DFT results

## Sc$_{3}$IrO$_{7}$ in C222$_{1}$
r2SCAN shifted to the HSE06 gap results
refractive index n along [100] at λ = 589 nm: 2.82
index of refraction along b at a wavelength of 589 nm: 2.53
index of refraction along c at a wavelength of 589 nm: 2.72

## C$_{30}$H$_{28}$Cu$_{2}$N$_{6}$O$_{12}$ in P$\bar{1}$
r2SCAN+rVV10 shifted to the HSE06 gap results
refractive index n for 589 nm light polarised at 45° to the c axis: 1.69
real part of the refractive index at 589 nm with the electric field 52° off the a axis: 1.82
real part of the refractive index at 589 nm with the electric field 42° off the b axis: 1.90